DFT results

- ordered Sr₀.₅Ca₀.₅TiO₃ (I-42m), neutral Ti_Ca defect, 40-atom simulation cell: DFT (PBE) (remark: doubtful) net spin moment of the cell 0.346 μB, largest spin moment on one atom 0.623 μB
- MoN (P3m1), neutral Mo vacancy, 36-atom cell: DFT (PBEsol) density of states within about 0.4 eV of the Fermi level 0.452 states/eV per atom